* wurtzite gallium nitride, As_i diffusion, singly negative: r2SCAN (remark: In r2SCAN a form with the displaced host atom further from the guest, or the host further rearranged, lies up to 0.3 eV below the lowest compact form; this method missed its lab check) energy barrier for diffusion within the (0 0 1) plane 1.74 eV
* La21Fe8C12Bi7 (Fm-3m), (110) surface, ending in 2 Bi over 2 La and 4 La: r2SCAN work function Φ 3.0 eV
* delafossite copper scandium oxide (R-3m), (01-12) surface plane, top layer O, then CuSc: r2SCAN specific surface energy 0.9 J/m^2
* SrMgGe (Pnma), neutral Sr vacancy, Sr-rich: r2SCAN defect formation energy (no ionic relaxation) 2.85 eV, change in total magnetic moment 0.0 Bohr magnetons
* barite-type barium selenate, (210) surface plane, top layer O, then O and 2 O, from the bulk band edges: r2SCAN ionisation energy 8.1 eV
* BaMgAsF (P4/nmm), potassium at the barium position, growth conditions most conducive to defect formation: r²SCAN with HSE06 band edges charge-state 0 formation energy (E_F at the VB maximum) 1.55 eV, charge-state -1 formation energy (E_F at the VB maximum) 1.63 eV
* LiCaYBr6 (P-31c), O on Br's site, in the growth that favours it most: r²SCAN+rVV10 with HSE06 band edges formation energy with the Fermi level at midgap 1.57 eV
* rhombohedral yttrium oxyfluoride (R-3m), (10-11) surface plane, top layer F, then Y: r2SCAN surface relaxation Δz of the outer F atoms (relative to the slab center, outward positive) 0.02 Å
* NbSe2 (P63/mmc), layer: kind 2 of 2: r²SCAN+rVV10 exfoliation energy 25.1 meV/Å², E_exfoliation 88 meV per atom, ionisation energy of the monolayer 5.91 eV, 1L electron affinity 5.53 eV
* HgS0.5Te0.5 (P3221), random alloy: HSE06 calculated band-gap energy 1.5 eV
* ferroelectric orthorhombic zirconia, chromium at the zirconium position: r²SCAN with HSE06 band edges double donor level (2+/+) above E_v 0.96 eV, double donor level (2+/+) below E_c 4.53 eV, donor level (+/0) above E_v 1.52 eV, donor level (+/0) below E_c 3.98 eV, acceptor level (0/-) above E_v 2.08 eV, acceptor level (0/-) below E_c 3.42 eV
* ZrSnF6 (Cmme): r²SCAN+rVV10 ionisation energy of the monolayer 6.94 eV, 1L electron affinity 1.77 eV, monolayer thickness between outermost atomic centers 5.18 Å, interlayer spacing in the crystal 5.23 Å, shortest interlayer contact 2.77 Å
* double perovskite Ba2MgMoO6, magnesium vacancy, growth conditions most conducive to defect formation: r²SCAN with HSE06 band edges charge-state +1 formation energy (E_F at the VB maximum) 2.13 eV, charge-state -2 formation energy (E_F at the VB maximum) 5.23 eV
* Y6BSe3S2 (C2/m), (010) surface plane, top layer SeS, then 2 Y: r2SCAN surface relaxation Δz of the outer S atoms (relative to the slab center, outward positive) 0.01 Å, surface relaxation Δz of the outer Se atoms (relative to the slab center, outward positive) 0.08 Å
* NaCdAs (Pnma), interstitial cadmium, growth conditions most conducive to defect formation: r²SCAN with HSE06 band edges (remark: further charges may be stable) charge-state +2 formation energy (E_F at the VB maximum) 0.99 eV, charge-state +1 formation energy (E_F at the VB maximum) 1.22 eV, charge-state 0 formation energy (E_F at the VB maximum) 1.45 eV
* Cu2AlBS4 (I-4), (101) surface plane, top layer S, then B, S and Al, from the bulk band edges: r2SCAN conduction band minimum below the vacuum level 3.6 eV
* YGaS3 (Ama2), neutral S vacancy, site 4b at 0.25 0.39 0.71, S-rich: r²SCAN+rVV10 defect formation energy (no ionic relaxation) 3.92 eV, change in total magnetic moment 0.0 Bohr magnetons
* angelellite (Fe4O3(AsO4)2) (P-1), (10-2) surface plane, top layer O, then O and O: r²SCAN+U mean in-plane tensile surface stress 2.4 N/m
* SrCdGe (Pnma), (101) surface plane, top layer SrGe, then Sr: r2SCAN mean in-plane tensile surface stress 0.8 N/m
* BaSn2O2(OH)2 (P2_1/m), (100) surface plane, top layer O, then H, from the bulk band edges: r²SCAN+rVV10 conduction band minimum below the vacuum level 3.2 eV
* ZnPt3O6 (Cmmm), Cl on O's site, site 4j at 0 0.15 0.5, in equilibrium with the phases into which the crystal would decompose: r²SCAN with HSE06 band edges (remark: further charges may be stable) formation energy with the Fermi level at midgap 2.95 eV
* Ba3Sn2P4 (P21/c), Ge on P's site, site 4e at 0.47 0.07 0.28: r²SCAN+rVV10 with HSE06 band edges full width at half maximum of the emission band at 300 K for electron capture at charge 0 0.23 eV
* Ti3CrC2As2 (P3m1), (0001) surface plane, top layer Cr, then C: r2SCAN work function Φ 4.2 eV
* KZn4P3 (R-3m), barium at the potassium position, growth conditions most conducive to defect formation: r²SCAN with HSE06 band edges (remark: further charges may be stable) formation energy with the Fermi level at midgap 0.71 eV
* ZnxPd1−xS (x = 0.933) (F-43m), random solid solution: HSE06 calculated band-gap energy 1.1 eV
* Ca3Al2O6 (tricalcium aluminate) (I4/mmm), aluminum on the calcium site, Wyckoff position 2a (0, 0, 0): r²SCAN with HSE06 band edges ZPL position for hole capture by a center of charge 0 3.70 eV, reorganization energy for hole capture by the q = 0 defect 1.31 eV, mean phonon energy ħω for hole capture at q = 0 72 meV, Huang–Rhys factor (lower bound) for hole capture in the 0 charge state 18.0, classical activation barrier to radiationless hole capture at a centre of charge 0 1.10 eV, PL peak position for radiative hole capture by the 0 charge state 2.40 eV
* NdCuS2 (P21/c), Nd vacancy: r²SCAN with HSE06 band edges (remark: 4f levels left out) transition level (+/-) above E_v 0.17 eV, transition level (+/-) below E_c 1.89 eV, transition level (-/3-) above E_v 0.61 eV, transition level (-/3-) below E_c 1.45 eV
* Ca2MgAs2 (Cmc2_1), lanthanum at the calcium position, Wyckoff position 4a (0, 0.2, 0.34): HSE06 donor level (+/0) above E_v 1.87 eV, donor level (+/0) below E_c 0.02 eV
* o-MgB12C2, (011) surface plane, top layer 2 B, then Mg, from the bulk band edges: r2SCAN ionisation energy 5.4 eV
* BaNiSn2Ge (I4mm), (001) surface plane, top layer half a plane of Ba, then Ni: r2SCAN work function Φ 1.6 eV
* AuVO4 (Cc): r²SCAN+rVV10 calculated E_g^dir 2.05 eV, calculated E_g^SOC 1.70 eV
* Ba2P7Br (P2_1/m), (010) surface plane, top layer half a plane of P, then P, Ba2P3Br, P, 2 P and P, from the bulk band edges: r²SCAN+rVV10 conduction band minimum below the vacuum level 3.2 eV